CdZn2Te3 (P3m1), arsenic-for-tellurium substitution (AsTe) (next to 1 Cd and 3 Zn), with 8.33% arsenic | PBE+D3(BJ) (remark: doubtful) | theoretical largest eigenvalue gap in the neighborhood of the Fermi level 0.994 eV
Al8Se5S3 (Pm), germanium-for-aluminum substitution (GeAl) (site 7 of 8), substituted fraction x = 1/16 | PBE+D3(BJ) | theoretical largest eigenvalue gap in the neighborhood of the Fermi level 0.926 eV | theoretical energy gap between occupied and unoccupied states 0.000 eV
In2GaAlO6 (P-6m2), neutral aluminum-on-indium antisite defect (AlIn), calculated in a cell of 30 atoms | PBE0@PBE | theoretical largest eigenvalue gap in the neighborhood of the Fermi level 4.101 eV | theoretical energy gap between occupied and unoccupied states 4.101 eV
In5GaP6 (P-4m2), neutral gallium-on-indium antisite defect (GaIn) (site 3 of 3), calculated in a cell of 24 atoms | DFT-r2SCAN | theoretical largest eigenvalue gap in the neighborhood of the Fermi level 1.146 eV | theoretical energy gap between occupied and unoccupied states 1.146 eV
gallium monoselenide, sheet | DFT-r2SCAN | theoretical largest eigenvalue gap in the neighborhood of the Fermi level 2.461 eV | theoretical energy gap between occupied and unoccupied states 2.461 eV
InGaO3 (R32), silicon-for-gallium substitution (SiGa), substituted fraction x = 1/8 | DFT-PBEsol | theoretical largest eigenvalue gap in the neighborhood of the Fermi level 1.461 eV | theoretical energy gap between occupied and unoccupied states 0.000 eV; vs measured: undoped InGaO3 (β-Ga2O3 type, C2/m): band gap 3.3 eV (approximate)
NaLiCl2 (P4/mmm) | DFT-PBEsol | theoretical largest eigenvalue gap in the neighborhood of the Fermi level 5.474 eV | theoretical energy gap between occupied and unoccupied states 5.474 eV
HfZr2TiO8 (Fmm2), Cl substituting for O (4-fold site), 1 in 16 | LAK | theoretical largest eigenvalue gap in the neighborhood of the Fermi level 3.284 eV | theoretical energy gap between occupied and unoccupied states 0.346 eV
WMoS2Te2 (P3m1) | PBE+rVV10L | theoretical largest eigenvalue gap in the neighborhood of the Fermi level 0.402 eV | theoretical energy gap between occupied and unoccupied states 0.402 eV
Mo2SeTe3 (P3m1) | DFT-PBE | theoretical largest eigenvalue gap in the neighborhood of the Fermi level 0.582 eV | theoretical energy gap between occupied and unoccupied states 0.582 eV
TaNbO5 (Pm), neutral native niobium interstitial (Nb_{i}), +1% biaxial strain in the (001) plane of the ordered structure, 28-atom supercell | DFT-PBE | theoretical largest eigenvalue gap in the neighborhood of the Fermi level 1.385 eV | theoretical energy gap between occupied and unoccupied states 0.000 eV
CdPtF6 (R-3), bismuth-for-platinum substitution (BiPt), substituted fraction x = 1/4 | HSE06@PBE | theoretical largest eigenvalue gap in the neighborhood of the Fermi level 2.614 eV | theoretical energy gap between occupied and unoccupied states 1.083 eV | net spin magnetic moment per cell 1 μB | maximum atom-resolved spin moment 0.178 μB